Calculated properties

1. Rh(111) on V2O5(001) (shcherbinaite structure): r2SCAN+rVV10 with HSE06 band edges electron injection barrier 0.531 eV
2. I4/mcm Ir3Si(001)/P2/c YTaO4(001): r2SCAN+rVV10 with HSE06 band edges (remark: this method failed a lab check: a barrier's change between two metals on one substrate) electron injection barrier 2.15 eV, hole injection barrier 3.48 eV
3. P4/nmm BiOF(001) grown on Pm-3m SrTiO3(100): r2SCAN+rVV10 work of interfacial separation 1.68 J/m2, minimum distance across the interface d_min 1.99 angstrom, dipole potential step across the interface -0.234 eV
4. P-3m1 NiTe2(0001) grown on P42/mnm MoO2(100), coincidence cell 2: r2SCAN+rVV10 work of interfacial separation 0.342 J/m2, minimum distance across the interface d_min 2.77 angstrom, work function of NiTe2 minus that of MoO2 -1.49 eV
5. Fm-3m SrO(100) grown on P42/nmc ZrO2(001): r2SCAN+rVV10 work of interfacial separation 0.973 J/m2, minimum distance across the interface d_min 2.55 angstrom, dipole potential step across the interface -2.11 eV
6. Pm-3m TbHg(100) grown on Pm-3m HoHg(100), coincidence cell 4: r2SCAN+rVV10 work of interfacial separation 3.02 J/m2, minimum distance across the interface d_min 3.18 angstrom, work function of TbHg minus that of HoHg 0.995 eV
7. Im-3m Mo(100) grown on Pm-3m CuAu3(100): r2SCAN+rVV10 work of interfacial separation 3.74 J/m2, minimum distance across the interface d_min 2.58 angstrom, work function of Mo minus that of CuAu3 -0.946 eV
8. P63/mmc Sc2O2S(0001) grown on Fd-3m Ge(111): r2SCAN+rVV10 work of interfacial separation 0.653 J/m2, minimum distance across the interface d_min 2.02 angstrom, dipole potential step across the interface -1.28 eV
9. 1L-MoSi2N4/Cr(110): r2SCAN+rVV10 ideal work of separation (unrelaxed) 0.901 J/m2, interface distance d 2.20 angstrom, work function Φ of the contact 5.07 eV, change in E_vac after adding the 2D layer -1.58 eV
10. Im-3m Mo(100) grown on I-42d CuAlTe2(001): r2SCAN+rVV10 minimum distance across the interface d_min 2.66 angstrom, dipole potential step across the interface -1.36 eV
11. Pm-3m RuAl(100) grown on P63/mmc MgMoN2(10-12): r2SCAN+rVV10 (remark: this method failed a lab check: work of separation) work of interfacial separation 4.78 J/m2
12. HfMo on top of a-HfO2: r2SCAN with HSE06 band edges (remark: a learned potential made the glass; doubtful) hole injection barrier 4.37 eV
13. P4/mmm TiAl(101) on F-43m BN(110): r2SCAN+rVV10 minimum distance across the interface d_min 1.93 angstrom, dipole potential step across the interface -1.15 eV
14. P63mc CdBr2(0001) [4H polytype] on P63/mmc InSe(0001): r2SCAN+rVV10 work of interfacial separation 0.229 J/m2, minimum distance across the interface d_min 3.90 angstrom, dipole potential step across the interface -0.0615 eV
15. P63/mcm Y5Ge3(10-10) grown on Pnma LaAsTe(101): r2SCAN+rVV10 (remark: this method failed a lab check: work of separation) work of interfacial separation 1.58 J/m2
16. Cmcm BaZnOS(001)/Pmn21 AgCd2GaS4(010) junction: r2SCAN+rVV10 with HSE06 band edges band offset VBM(BaZnOS) − VBM(AgCd2GaS4) 1.45 eV, band offset CBM(BaZnOS) − CBM(AgCd2GaS4) 2.60 eV
17. P63/mmc NiAs(10-10) grown on Cmcm InI(010): r2SCAN+rVV10 (remark: this method failed a lab check: work of separation) work of interfacial separation 0.436 J/m2
18. P-31m BaSb2O6(11-20) grown on Pnma LaGaO3(110): r2SCAN+rVV10 work of interfacial separation 1.93 J/m2, minimum distance across the interface d_min 1.87 angstrom, dipole potential step across the interface 0.713 eV
19. Fm-3m BaS(100)/P42/mnm TiO2(100) junction: r2SCAN+rVV10 with HSE06 band edges band offset VBM(BaS) − VBM(TiO2) 2.56 eV, band offset CBM(BaS) − CBM(TiO2) 2.25 eV
20. Im-3m Cr(100)/I-42m Cu2CdSnTe4(001): r2SCAN+rVV10 with HSE06 band edges (remark: this method failed a lab check: a barrier's change between two metals on one substrate) electron injection barrier 0.147 eV, hole injection barrier 0.365 eV
21. β-AlGaO3/β-Al0.75Ga1.25O3 on β-Al0.5Ga1.5O3(010): a dielectric-dependent hybrid + SOC (remark: this method failed a lab check: barrier for holes) band offset VBM(β-AlGaO3) − VBM(β-Al0.75Ga1.25O3) -0.0242 eV
22. Fm-3m TiN(100) grown on R3c LiTaO3(11-20): r2SCAN+rVV10 minimum distance across the interface d_min 1.96 angstrom, dipole potential step across the interface -0.975 eV
23. Ga2O3(11−20) (corundum structure)–Ru(0001) interface: r2SCAN+rVV10 with HSE06 band edges electron injection barrier 1.08 eV
24. IrSi/Ge(110) metal-semiconductor junction: DFT-r2SCAN interface energy 1.05 J/m2